First-principles data

[PET-OMat-S (machine-learned potential)] ScBaSi [#129], (1 0 0) face, t_film = 9.5 Å: γ_surf = 0.66 J/m²
[hybrid DFT (HSE06)] HgCdSSe [#31], (1 0 0) face, t_film = 10.6 Å: γ_surf = 0.21 J/m²
[vdW-DF2] Hg3S2Se [#9], (0 1 0) face, t_film = 19.0 Å (remark: doubtful: it includes the strain energy of another functional's geometry): γ_surf = 0.33 J/m²
[hybrid DFT (HSE06)] orthorhombic LuFeO3 [Pnma], (100) surface, 5.5 Å film: γ_surf = 1.25 J/m²
[r2SCAN+SOC] ScAuIn [P63/mmc], (11-20) surface, 9.5 Å film (remark: doubtful: it includes the strain energy of another functional's geometry): γ_surf = 1.17 J/m²
[MACE-MPA-0 (machine-learned potential)] MgFe6Ge4 [R-3m], (10-11) surface, 12.6 Å film: γ_surf = 1.47 J/m²
[hybrid DFT (HSE06)] NiRu2Y3 [#123], (1 1 0) face, t_film = 9.5 Å (remark: doubtful: it includes the strain energy of another functional's geometry): γ_surf = 1.66 J/m²
[DFT-PBEsol] GaCuLa [#189], (10-10) face, t_film = 12.2 Å: γ_surf = 1.19 J/m²
[DFT (r2SCAN)] ThZn4 [I4/mmm], (100) surface, 8.4 Å film: γ_surf = 1.45 J/m²
[hybrid DFT (HSE06)] MoWTa4 [#123], (1 1 0) face, t_film = 6.8 Å (remark: doubtful: it includes the strain energy of another functional's geometry): γ_surf = 2.97 J/m²
[DFT-PBEsol] Cr2LaP2 [#139], (1 0 1) face, t_film = 10.7 Å (remark: doubtful): γ_surf = 1.65 J/m²
[DFT-PBEsol] tristrontium dibismuthide [#167], (0001) face, t_film = 10.8 Å: γ_surf = 0.42 J/m²